* Zr2Co [I4/mcm]: PET-OMat-S (machine-learned potential) lowest optical phonon at the zone centre (negative if imaginary) 97.03 cm⁻¹
* H4SnP2F2 [C2/m], -2% biaxial strain in the (001) plane: PET-OMAD-S+D3(BJ) (machine-learned potential) lowest optical phonon at the zone centre (negative if imaginary) 46.48 cm⁻¹
* HfV3P2 [I4mm], +1.5% (110) biaxial strain, out-of-plane dimension fixed: DFT-PBEsol lowest optical phonon at the zone centre (negative if imaginary) 116.0 cm⁻¹
* Mg3Cd5S8 [R3m]: DFT-r2SCAN lowest optical phonon at the zone centre (negative if imaginary) 22.53 cm⁻¹, mean lattice thermal conductivity at 300 K 9.466 W/(m K), lattice thermal conductivity across the c axis at 300 K 10.86 W/(m K), mean lattice thermal conductivity at 300 K with a single isotope of each element 9.787 W/(m K)